Computed values

DFT (r2SCAN) predicts that the tetragonal NaRh4As3 (001) surface [P4/mmm] has a surface energy of 0.5 J/m2. r²SCAN+rVV10 predicts that the (20-1) facet of monoclinic N6S5 (pentasulfur hexanitride) [C2/c] has a surface energy of 0.2 J/m2. DFT (r2SCAN) predicts that the orthorhombic NbW (101) surface [Cmmm] has a surface energy of 3.2 J/m2. r²SCAN+rVV10 predicts that the (40-1) facet of monoclinic (NO2)2(S3O10) [Cc] has a surface energy of 0.2 J/m2. DFT (r2SCAN) predicts that the (211) surface of MnAl12 [Im-3] has a surface energy of 1.2 J/m2. DFT (r2SCAN) predicts that the (100) surface of Tl5Pb [Cmmm] has a surface energy of 0.4 J/m2. DFT (r2SCAN) predicts that the tetragonal Zr4CoCu (310) surface [I422] has a surface energy of 1.8 J/m2. DFT (r2SCAN) gives the (11-2) surface of LaCuW2O8 [P-1] a surface energy of 0.6 J/m2. DFT (r2SCAN) gives the hexagonal Ta4SiC2 (10-10) surface [P63/mmc] a surface energy of 2.4 J/m2. DFT (r2SCAN) predicts that the orthorhombic Ca2Rh3Ge5 (211) surface [Ibam] has a surface energy of 1.1 J/m2. r²SCAN+rVV10 predicts that the tetragonal OsGa3 (111) surface [P42/mnm] (remark: may be polar) has a surface energy of 1.7 J/m2. DFT (r2SCAN) predicts that the (101) surface of Ag2MgGeTe4 [I-42m] has a surface energy of 0.3 J/m2.